Calculated properties

crystal; space group; functional; r2SCAN electron-phonon resistivity at 300 K in the lowest-resistivity direction, including any SOC correction [μΩ·cm]
Y3GeSe2; Immm; DFT-r2SCAN; 17.91
hcp Ru; P63/mmc; DFT-r2SCAN; 5.43